Computed values

(111)-oriented Cu3Au-type Pt$_{3}$Sn surface, 11.6 Å thick film / PET-OMat-S (machine-learned potential) / E$_{surf}$ 1.10 J m⁻²
Sr$_{4}$Zn$_{3}$Si (Pmm2), Ga on the Zn site (site 1 of 3), substituted fraction x = 1/12 / PBEsol / near-Fermi-level density of states (DOS, window half-width ≈ 0.4 eV) 0.771 states/eV per atom
(110)-oriented NbNi$_{2}$Zn$_{3}$ surface (P4/mmm), 8.1 Å thick film / r²SCAN / near-Fermi-level density of states (DOS, window half-width ≈ 0.2 eV) 0.571 states/eV per atom
MgCdHg8S8Se2 (C2) / MACE-MPA-0 (machine-learned potential) / V/N 27.4 Å³ per atom
Sc2Fe2CSn2 (C2/m) / HSE06 / near-Fermi-level density of states (DOS, window half-width ≈ 0.2 eV) 0.254 states/eV per atom / spin polarisation in the vicinity of the Fermi level -14.02 % / maximum local spin moment 2.956 μB
VRuRhZn (F$\bar{4}$3m) / PBEsol / near-Fermi-level density of states (DOS, window half-width ≈ 0.2 eV) 0.242 states/eV per atom / Fermi velocity averaged over the Fermi surface 3.223 10⁵ m/s / shear modulus (VRH average) 100.5 GPa / polycrystalline Young's modulus (Hill) 265.7 GPa / second-order elastic constant C$_{11}$ 363.2 GPa / second-order elastic constant C$_{12}$ 190.4 GPa
Ca2AuO2Br (R-3m), neutral H interstitial, 24-atom cell / PBEsol / theoretical largest E$_{g}$ near the Fermi energy 0.907 eV / theoretical E$_{LUMO}$ − E$_{HOMO}$ 0.000 eV
Y6Zn5Sn (C2/m), In substituting for Zn (site 2 of 3), 1 in 10 / r2SCAN+rVV10 / substitution energy E$_{sub}$ -0.50 eV